Task: estimate the r2SCAN+rVV10 result for GeIr2O7 [P42/mnm, #136].
Answer: crystal density 8.96 g/cm³, E_hull (compound itself excluded from the hull) 58 meV atom⁻¹, cohesive energy 5.03 eV atom⁻¹ and N(E_F) 0.31 per eV per atom

Q: What does r2SCAN+rVV10 give for Mn2GeTaSe6 [P312, #149]?
A: The crystal density is 5.50 g/cm³, the E_hull (compound itself excluded from the hull) is 87 meV atom⁻¹, the cohesive energy is 4.21 eV atom⁻¹ and the N(E_F) is 0.14 per eV per atom.

Task: estimate the DFT-r2SCAN result for Pd2GaAs [Pmn21, #31].
Answer: crystal density 9.16 g/cm³, E_hull (compound itself excluded from the hull) 41 meV atom⁻¹, cohesive energy 3.97 eV atom⁻¹ and N(E_F) 0.28 per eV per atom

Q: What does DFT-r2SCAN give for Ti4V4N7 [I4/mmm]?
A: The crystal density is 5.62 g/cm³, the E_hull (compound itself excluded from the hull) is 47 meV atom⁻¹, the cohesive energy is 6.30 eV atom⁻¹ and the N(E_F) is 0.36 per eV per atom.

Q: What does r2SCAN+rVV10 give for Ir3BSb [P21/m, #11]?
A: The crystal density is 15.20 g/cm³, the E_hull (compound itself excluded from the hull) is 148 meV atom⁻¹, the cohesive energy is 6.47 eV atom⁻¹ and the N(E_F) is 0.51 per eV per atom.

Q: What does DFT-r2SCAN give for Th2Se3 (dithorium triselenide) [P42/nmc, #137]?
A: The crystal density is 8.48 g/cm³, the E_hull (compound itself excluded from the hull) is 57 meV atom⁻¹, the cohesive energy is 5.80 eV atom⁻¹ and the N(E_F) is 0.47 per eV per atom.

Task: estimate the optB88-vdW result for HfTiTa4Nb4Se16 [P3m1, #156].
Answer: crystal density 7.76 g/cm³, E_hull (compound itself excluded from the hull) 2 meV atom⁻¹ and N(E_F) 0.26 per eV per atom

Q: What does DFT-r2SCAN give for Sr2YCu2O6 [I4/mmm, #139]?
A: The crystal density is 5.75 g/cm³, the cohesive energy is 5.25 eV atom⁻¹ and the N(E_F) is 0.17 per eV per atom.

Task: estimate the DFT-r2SCAN result for Ru2Cu3 [P-3m1, #164].
Answer: crystal density 10.40 g/cm³, E_hull (compound itself excluded from the hull) 56 meV atom⁻¹, cohesive energy 4.80 eV atom⁻¹ and N(E_F) 0.47 per eV per atom

Q: What does DFT-r2SCAN give for HfMnZn2 [Pmn21, #31]?
A: The crystal density is 9.57 g/cm³, the E_hull (compound itself excluded from the hull) is 4 meV atom⁻¹, the cohesive energy is 3.36 eV atom⁻¹ and the N(E_F) is 0.46 per eV per atom.

Task: estimate the DFT-r2SCAN result for hexagonal Sc3In.
Answer: crystal density 4.48 g/cm³, E_hull (compound itself excluded from the hull) -24 meV atom⁻¹, cohesive energy 4.00 eV atom⁻¹ and N(E_F) 0.77 per eV per atom
In the lab, it shows a density of 4.38 g/cm³ (hexagonal).

Q: What does DFT-r2SCAN give for Hf2Zr2CrFeAl6 [P-3m1, #164]?
A: The crystal density is 6.56 g/cm³, the cohesive energy is 4.95 eV atom⁻¹ and the N(E_F) is 0.596 per eV per atom.

Task: estimate the r2SCAN+U result for CuNbO3 [R3c, #161].
Answer: crystal density 6.08 g/cm³ and E_hull (compound itself excluded from the hull) 53 meV atom⁻¹

Q: What does r2SCAN+rVV10 give for Al4(P2S6)3 [C2, #5]?
A: The crystal density is 2.52 g/cm³, the E_hull (compound itself excluded from the hull) is -16 meV atom⁻¹ and the cohesive energy is 3.90 eV atom⁻¹.

Q: What does DFT-r2SCAN give for Ge3MoN4 [P-1, #2]?
A: The crystal density is 5.45 g/cm³, the E_hull (compound itself excluded from the hull) is 22 meV atom⁻¹, the cohesive energy is 4.79 eV atom⁻¹ and the N(E_F) is 0.05 per eV per atom.

Q: What does DFT-r2SCAN give for AgAl3O5 [C2/m, #12]?
A: The crystal density is 4.70 g/cm³, the E_hull (compound itself excluded from the hull) is 85 meV atom⁻¹ and the cohesive energy is 5.82 eV atom⁻¹.